Computed values

When Hf2 Se2 Te4 Zr1 in P3m1 (uniaxially strained by -0.8% along [11-20]) is calculated with rVV10, the calculated band gap is 0.00 eV.

We ran PET-MAD-S 1.6 (machine-learned potential) on HfAuAl in F-43m and found that its longitudinal speed of sound in a polycrystal is 4.125 km/s, its transverse speed of sound in a polycrystal is 1.891 km/s and its elastic Debye temperature is 232.5 K.